Formula; Case; Functional; Remark; Segregation energy at the most stable site, relative to a substitutional site in bulk Cu (negative = favorable segregation) [eV]
Ni solute at the Σ13 (510)/[001] symmetrical tilt grain boundary of fcc Cu; one solute atom per 0.98 nm²; r²SCAN; this method missed its lab check; 0.01